DFT results

## YScIn2N4 (space group No. 119)
GGA-PBEsol results
atomic volume: 12.7 Å^3/atom